When ZnPbBiSb [R3m] is calculated with r²SCAN+rVV10, with independent particles, the imaginary refractive index k of the film at 193 nm is 1.94 and the film RI at 193 nm is 0.78.